First-principles data

We ran r²SCAN on ordered Sc$_{0.5}$In$_{0.5}$N (P4/nmm, #129) (-1.5% (001) biaxial strain) and found that its strain component in the direction normal to (001) is 1.289 %. When SrCaCl$_2$Br$_2$ (P$\bar{1}$, #2) is calculated with SevenNet-l3i5 (machine-learned potential), the E$_f$ is -2.32 eV per atom. When Sr2GeSe4 (Ama2) is calculated with r²SCAN, the frequency of the lowest Γ-point optical mode (negative values denote imaginary frequencies) is 32.21 cm-1, the mean electronic dielectric constant ε$_∞$ is 5.408 and the n$_{avg}$ (long-wavelength limit, mean over directions) is 2.325. When TiPtSi (P6$_3$mc, #186) is calculated with HSEsol, the average volume per atom is 14.9 Å³/atom. We ran r²SCAN+rVV10 on NiO2F2 (P-1) (on the lattice of PdO2F2) and found that its largest local spin magnetic moment μ$_{spin}$ is 1.393 Bohr magnetons. We ran PBEsol on BaSr8As6 (R-3) and found that its frequency of the lowest Γ-point optical mode (negative values denote imaginary frequencies) is 49.69 cm-1. We ran PBEsol on W3Ir (Pm-3n) and found that its average volume per atom is 15.3 Å³/atom. When CuAl$_3$As$_2$S$_2$ (P$\bar{4}$m2, #115) is calculated with TASK (remark: doubtful), the electron effective mass m* is 0.38 m₀. When SnWSe$_2$Te$_2$ (P3m1, #156) is calculated with r²SCAN+rVV10, the DOS within ~0.2 eV of E$_F$ is 0.272 states/eV per atom. We ran PBEsol on La3RuZn2 (P4/mmm) (-2.4% biaxial strain in the (001) plane) and found that its frequency of the lowest Γ-point optical mode (negative values denote imaginary frequencies) is 44.30 cm-1. When RbMgSbCl$_6$ (P312, #149) is calculated with PET-OMat-S (machine-learned potential), the shear modulus (VRH average) is 5.89 GPa, the VRH-averaged elastic modulus E is 15.56 GPa, the second-order elastic constant C$_{11}$ is 29.99 GPa, the second-order elastic constant C$_{12}$ is 16.47 GPa, the second-order elastic constant C$_{13}$ is 9.18 GPa and the second-order elastic constant C$_{33}$ is 14.38 GPa. We ran PBEsol on ZnHfS2O (Cc) and found that its average volume per atom is 17.1 Å³/atom. When Sr$_3$Ti$_2$ZrO$_9$ (P$\bar{3}$m1, #164) is calculated with CAM-B3LYP, the calculated lowest direct bandgap is 7.095 eV, the shear modulus (VRH average) is 113.2 GPa, the VRH-averaged elastic modulus E is 282.4 GPa, the second-order elastic constant C$_{11}$ is 337.5 GPa, the second-order elastic constant C$_{12}$ is 112.5 GPa and the second-order elastic constant C$_{13}$ is 114.4 GPa. We ran r²SCAN on CuSiAsSe (R3m, #160) (with the lattice vectors of CuSiAsS) (remark: without LO-TO splitting) and found that its maximum zone-center phonon frequency (no LO-TO splitting) is 493 cm-1. We ran PBEsol on MgCdSSe (Pmm2) (-0.8% biaxial strain in the (010) plane) and found that its calculated lowest direct bandgap is 1.551 eV. We ran r²SCAN on SnPb3S3Se (R3m) and found that its average volume per atom is 26.8 Å³/atom.